First-principles data

## a single V adatom on 4H-SiC(0001), with one H on each top Si atom
r2SCAN+rVV10 results
remark: this method missed its lab check on barriers
surface migration energy by the hopping mechanism, easiest direction: 0.147 eV

## Rh(CH2CHCH) adsorbate on Rh(100)
rev-vdW-DF2 results
q_ads (Bader): -0.12 e
ΔΦ (after minus before adsorption) at one adsorbate per 1.16 nm²: -0.59 eV
wavenumber of the stiffest harmonic adsorbate mode: 3083 cm^-1

## Ga solute at the Σ13 (431)/[-111] symmetrical tilt grain boundary of bcc Mo, solute coverage of one atom per 1.01 nm²
r²SCAN results
remark: this method missed its lab check
E_seg at the most favorable segregation site, relative to a substitutional site in bulk Mo (negative if bound): -0.45 eV

## In-Ga-Zn oxide (amorphous, 10:1:1 metal atomic ratio), O atom (bonded to 2 In and 2 Zn; 3.25 Å from the defect) at an O vacancy (charge +2; the missing O was bonded to 2 In and 2 Zn; nearest metals Zn at 2.2 Å, In at 2.3 Å, In at 2.5 Å, Zn at 2.5 Å and In at 3.4 Å)
r²SCAN results
remark: not checked against measurements; a learned potential made the glass; without the cell's charged background, about 0.2 eV higher per unit of positive charge; with the core hole its sign may differ
O 1s binding energy shift without final-state effects, relative to the O average in the defect-free film: -0.02 eV
O 1s binding energy shift in the initial-state approximation, relative to the same atom without the defect: 0.00 eV